Simulation summary

formula	case	functional	remark	ΔE_B(O 1s, initial state) with respect to the pristine-film O average [eV]	initial-state O 1s core-level binding energy shift relative to the same atom in the defect-free structure [eV]
amorphous In-Ga oxide (In:Ga = 2:1)	O atom (bonded to 4 In; 2.44 Å from the defect) at an O vacancy (charge +2; the missing O was bonded to 3 In and 1 Ga; nearest metals Ga at 1.8 Å, In at 2.1 Å, In at 2.1 Å, In at 2.6 Å and Ga at 3.8 Å)	r2SCAN	not checked against measurements; a learned potential made the glass; includes a lasting rearrangement of the glass; without the cell's charged background, about 0.2 eV higher per unit of positive charge; with the core hole its sign may differ	0.13	0.01